DFT results

formula; space group; case; theory; remark; result
monoclinic InGa₇N₈; Cm; In vacancy; r2SCAN with HSE06 band edges; -; "E_ZPL (hole capture, initial charge -1) 1.58 eV; Franck-Condon shift dFC for capture of a hole by a center of charge -1 0.32 eV; average phonon energy ⟨ħω⟩ for hole trapping at a defect of charge -1 48 meV; lower bound on the electron–phonon coupling strength (Huang–Rhys S) for hole capture at defect charge -1 6.6; classical activation barrier to radiationless hole capture at a centre of charge -1 1.25 eV; emission maximum assuming radiative hole capture by a center of charge -1 1.26 eV"
fergusonite HoTaO₄; C2/c; Ho self-interstitial; r2SCAN with HSE06 band edges; -; "E_ZPL (hole capture, initial charge +2) 3.74 eV; Franck-Condon shift dFC for capture of a hole by a center of charge +2 0.60 eV; average phonon energy ⟨ħω⟩ for hole trapping at a defect of charge +2 61 meV; lower bound on the electron–phonon coupling strength (Huang–Rhys S) for hole capture at defect charge +2 9.8; classical activation barrier to radiationless hole capture at a centre of charge +2 4.11 eV; emission maximum assuming radiative hole capture by a center of charge +2 3.14 eV"
orthorhombic BaB₂Se₄; Cccm; interstitial H; r2SCAN+rVV10 with HSE06 band edges; -; "ZPL energy for electron capture by the 0 charge state 1.37 eV; Franck-Condon shift dFC for capture of an electron by a center of charge 0 0.70 eV"
monoclinic RbZn₄(BO₃)₃; P2/c; Be incorporated on the B sublattice, crystallographic site 2f, (x, y, z) = (0.5, 0.65, 0.25); r2SCAN with HSE06 band edges; further charges may be stable; "ZPL energy for electron capture by the 0 charge state 3.59 eV; Franck-Condon shift dFC for capture of an electron by a center of charge 0 0.88 eV; ⟨ħω⟩ (e⁻ capture, initial q = 0) 82 meV; lower bound on the Huang–Rhys factor S for electron capture in charge state 0 10.7; classical barrier for nonradiative electron capture in the 0 charge state 2.07 eV; luminescence band maximum for radiative capture of an electron by the defect with charge 0 2.70 eV"
CaMgSi₂O₆ diopside; -; Si vacancy; r2SCAN with HSE06 band edges; -; "E_ZPL (hole capture, initial charge -2) 3.93 eV; Franck-Condon shift dFC for capture of a hole by a center of charge -2 1.53 eV; average phonon energy ⟨ħω⟩ for hole trapping at a defect of charge -2 63 meV; lower bound on the electron–phonon coupling strength (Huang–Rhys S) for hole capture at defect charge -2 24.3; classical activation barrier to radiationless hole capture at a centre of charge -2 0.94 eV; emission maximum assuming radiative hole capture by a center of charge -2 2.40 eV"
monoclinic Sr₃ScP₃; P2₁/c; Sr self-interstitial; r2SCAN+rVV10 with HSE06 band edges; further charges may be stable; "E_ZPL (hole capture, initial charge +1) 1.73 eV; Franck-Condon shift dFC for capture of a hole by a center of charge +1 0.22 eV; average phonon energy ⟨ħω⟩ for hole trapping at a defect of charge +1 31 meV; lower bound on the electron–phonon coupling strength (Huang–Rhys S) for hole capture at defect charge +1 6.9; classical activation barrier to radiationless hole capture at a centre of charge +1 2.62 eV; emission maximum assuming radiative hole capture by a center of charge +1 1.51 eV"
SrGa2Si2O8; C2/c; Al on Si's site, site 8f at 0.14 0.42 0.9; r2SCAN with HSE06 band edges; -; "ZPL energy for electron capture by the 0 charge state 4.62 eV; Franck-Condon shift dFC for capture of an electron by a center of charge 0 0.90 eV; ⟨ħω⟩ (e⁻ capture, initial q = 0) 60 meV; lower bound on the Huang–Rhys factor S for electron capture in charge state 0 14.9; classical barrier for nonradiative electron capture in the 0 charge state 3.87 eV; luminescence band maximum for radiative capture of an electron by the defect with charge 0 3.72 eV"
triclinic SrBi₆O₄(PO₄)₄; P1̄; O self-interstitial; r2SCAN with HSE06 band edges; -; "E_ZPL (hole capture, initial charge -1) 2.60 eV; Franck-Condon shift dFC for capture of a hole by a center of charge -1 2.80 eV"
monoclinic Zn₃O(SO₄)₂; P2₁/m; In incorporated on the Zn sublattice, 2a site at (0, 0, 0); r2SCAN with HSE06 band edges; -; "E_ZPL (hole capture, initial charge -1) 3.89 eV; Franck-Condon shift dFC for capture of a hole by a center of charge -1 1.49 eV; average phonon energy ⟨ħω⟩ for hole trapping at a defect of charge -1 49 meV; classical activation barrier to radiationless hole capture at a centre of charge -1 0.97 eV; emission maximum assuming radiative hole capture by a center of charge -1 2.40 eV; emission linewidth at 300 K for hole capture by the -1 charge state 0.74 eV"
α-quartz SiO₂; -; Bi incorporated on the Si sublattice; DD-RSH-CAM; -; "ZPL energy for electron capture by the 0 charge state 5.47 eV; Franck-Condon shift dFC for capture of an electron by a center of charge 0 1.35 eV; ⟨ħω⟩ (e⁻ capture, initial q = 0) 96 meV; classical barrier for nonradiative electron capture in the 0 charge state 3.14 eV; luminescence band maximum for radiative capture of an electron by the defect with charge 0 4.12 eV; emission linewidth at 300 K for electron capture by the 0 charge state 0.87 eV"
zincblende BeSe; F4̄3m; Se self-interstitial; r2SCAN with HSE06 band edges; -; "ZPL energy for electron capture by the +1 charge state 2.92 eV; Franck-Condon shift dFC for capture of an electron by a center of charge +1 0.27 eV; ⟨ħω⟩ (e⁻ capture, initial q = +1) 55 meV; lower bound on the Huang–Rhys factor S for electron capture in charge state +1 4.9; classical barrier for nonradiative electron capture in the +1 charge state 6.39 eV; luminescence band maximum for radiative capture of an electron by the defect with charge +1 2.64 eV"
Sr3GeO; Pnma; B on Ge's site; r2SCAN+rVV10 with HSE06 band edges; -; "ZPL energy for electron capture by the 0 charge state 0.41 eV; Franck-Condon shift dFC for capture of an electron by a center of charge 0 0.20 eV; ⟨ħω⟩ (e⁻ capture, initial q = 0) 25 meV; lower bound on the Huang–Rhys factor S for electron capture in charge state 0 8.0; classical barrier for nonradiative electron capture in the 0 charge state 0.05 eV"
Sr2InTaO6; C2/m; Sr on In's site; r2SCAN with HSE06 band edges; -; "ZPL energy for electron capture by the 0 charge state 4.62 eV; Franck-Condon shift dFC for capture of an electron by a center of charge 0 1.50 eV; ⟨ħω⟩ (e⁻ capture, initial q = 0) 53 meV; lower bound on the Huang–Rhys factor S for electron capture in charge state 0 28.2; classical barrier for nonradiative electron capture in the 0 charge state 1.62 eV; luminescence band maximum for radiative capture of an electron by the defect with charge 0 3.12 eV"
rhombohedral CsTmS₂; R3̄m; S vacancy; r2SCAN+rVV10 with HSE06 band edges; further charges may be stable; "E_ZPL (hole capture, initial charge +1) 1.86 eV; Franck-Condon shift dFC for capture of a hole by a center of charge +1 0.70 eV; average phonon energy ⟨ħω⟩ for hole trapping at a defect of charge +1 21 meV; lower bound on the electron–phonon coupling strength (Huang–Rhys S) for hole capture at defect charge +1 34.0; classical activation barrier to radiationless hole capture at a centre of charge +1 0.48 eV; emission maximum assuming radiative hole capture by a center of charge +1 1.16 eV"
hexagonal Ca₃SbBO₃; P6₃/mmc; Be incorporated on the B sublattice; r2SCAN with HSE06 band edges; further charges may be stable; "ZPL energy for electron capture by the 0 charge state 2.42 eV; Franck-Condon shift dFC for capture of an electron by a center of charge 0 0.33 eV; ⟨ħω⟩ (e⁻ capture, initial q = 0) 50 meV; lower bound on the Huang–Rhys factor S for electron capture in charge state 0 6.7; classical barrier for nonradiative electron capture in the 0 charge state 3.26 eV; luminescence band maximum for radiative capture of an electron by the defect with charge 0 2.09 eV"
beta-Ga₂O₃; -; interstitial N; HSE; further charges may be stable; "ZPL energy for electron capture by the +1 charge state 2.12 eV; Franck-Condon shift dFC for capture of an electron by a center of charge +1 1.54 eV; ⟨ħω⟩ (e⁻ capture, initial q = +1) 102 meV; lower bound on the Huang–Rhys factor S for electron capture in charge state +1 15.1; classical barrier for nonradiative electron capture in the +1 charge state 0.05 eV"
hexagonal Sr₂(NO₃)(OH)₃; P6̄2m; interstitial Li; r2SCAN with HSE06 band edges; -; "E_ZPL (hole capture, initial charge 0) 2.81 eV; Franck-Condon shift dFC for capture of a hole by a center of charge 0 1.47 eV; emission maximum assuming radiative hole capture by a center of charge 0 1.34 eV; emission linewidth at 300 K for hole capture by the 0 charge state 0.99 eV"
Li4SeO5; C2/c; N on O's site, site 4e at 0 0.37 0.25; r2SCAN with HSE06 band edges; -; "E_ZPL (hole capture, initial charge -1) 2.75 eV; Franck-Condon shift dFC for capture of a hole by a center of charge -1 1.24 eV; average phonon energy ⟨ħω⟩ for hole trapping at a defect of charge -1 67 meV; lower bound on the electron–phonon coupling strength (Huang–Rhys S) for hole capture at defect charge -1 18.5; classical activation barrier to radiationless hole capture at a centre of charge -1 0.46 eV; emission maximum assuming radiative hole capture by a center of charge -1 1.51 eV"
cubic In₃AlAs₄; P4̄3m; As-on-Al antisite; r2SCAN+rVV10 with HSE06 band edges; -; "ZPL energy for electron capture by the +2 charge state 0.69 eV; Franck-Condon shift dFC for capture of an electron by a center of charge +2 0.18 eV; ⟨ħω⟩ (e⁻ capture, initial q = +2) 22 meV; lower bound on the Huang–Rhys factor S for electron capture in charge state +2 8.0; classical barrier for nonradiative electron capture in the +2 charge state 0.37 eV; luminescence band maximum for radiative capture of an electron by the defect with charge +2 0.51 eV"
hexagonal La₃ZnGaSe₇; P6₃; F incorporated on the Se sublattice, on the 6c site with fractional coordinates (0.09, 0.57, 0.73); r2SCAN+rVV10 with HSE06 band edges; -; "ZPL energy for electron capture by the 0 charge state 1.33 eV; Franck-Condon shift dFC for capture of an electron by a center of charge 0 0.68 eV; ⟨ħω⟩ (e⁻ capture, initial q = 0) 18 meV; lower bound on the Huang–Rhys factor S for electron capture in charge state 0 37.7; classical barrier for nonradiative electron capture in the 0 charge state 0.16 eV; luminescence band maximum for radiative capture of an electron by the defect with charge 0 0.65 eV"
Na4CdU3N8; R-3m; Cd on Na's site, site 3a at 0 0 0; r2SCAN with HSE06 band edges; -; "E_ZPL (hole capture, initial charge 0) 1.42 eV; Franck-Condon shift dFC for capture of a hole by a center of charge 0 0.19 eV; emission maximum assuming radiative hole capture by a center of charge 0 1.23 eV; emission linewidth at 300 K for hole capture by the 0 charge state 0.23 eV"
trigonal Na₁₄Mg₂Te₉; P3̄; Te self-interstitial; r2SCAN+rVV10 with HSE06 band edges; further charges may be stable; "E_ZPL (hole capture, initial charge -1) 2.08 eV; Franck-Condon shift dFC for capture of a hole by a center of charge -1 0.89 eV; emission maximum assuming radiative hole capture by a center of charge -1 1.19 eV; emission linewidth at 300 K for hole capture by the -1 charge state 0.51 eV"
orthorhombic BeSiAsP; I2₁2₁2₁; Cr incorporated on the Be sublattice; r2SCAN with HSE06 band edges; -; "ZPL energy for electron capture by the +1 charge state 0.77 eV; Franck-Condon shift dFC for capture of an electron by a center of charge +1 0.10 eV; ⟨ħω⟩ (e⁻ capture, initial q = +1) 41 meV; lower bound on the Huang–Rhys factor S for electron capture in charge state +1 2.5; classical barrier for nonradiative electron capture in the +1 charge state 1.08 eV; luminescence band maximum for radiative capture of an electron by the defect with charge +1 0.66 eV"
rhombohedral CdZnSe₂; R3m; Se-on-Cd antisite; r2SCAN+rVV10 with HSE06 band edges; further charges may be stable; "ZPL energy for electron capture by the +1 charge state 1.23 eV; Franck-Condon shift dFC for capture of an electron by a center of charge +1 0.58 eV; ⟨ħω⟩ (e⁻ capture, initial q = +1) 19 meV; classical barrier for nonradiative electron capture in the +1 charge state 0.18 eV; luminescence band maximum for radiative capture of an electron by the defect with charge +1 0.65 eV; emission linewidth at 300 K for electron capture by the +1 charge state 0.42 eV"